| crystal | case | functional | remark | result |
|---|---|---|---|---|
| H at an interstitial site in amorphous In-Ga oxide (In:Ga = 3:1 at. ratio) | 32 sampled electron trap sites, E$_F$ at the CBM | HISS | a learned potential made the glass | share of sites whose stable charge is +1 100 % |
| interstitial H in amorphous InGaZnO4 of low density (5.24 g/cm³) | 32 sampled sites that can trap electrons, Fermi level at the conduction band minimum | HISS | a learned potential made the glass | share of sites whose stable charge is +1 69 %; share of sites whose stable charge is -1 31 % |
| an O vacancy holding one H in amorphous In-Ga-Zn oxide (In:Ga:Zn = 4:2:3) | 17 sampled sites that can trap electrons, Fermi level at the conduction band minimum | DD-PBE0 | a learned potential made the glass; not checked against measurements | share of sites whose stable charge is +1 100 % |
| O vacancy filled by one H in amorphous In-Ga-Zn oxide, In:Ga:Zn atomic ratio 10:1:1 | 18 sampled electron trap sites, E$_F$ at the CBM | HSE06 | a learned potential made the glass; not checked against measurements | share of sites whose stable charge is +1 100 % |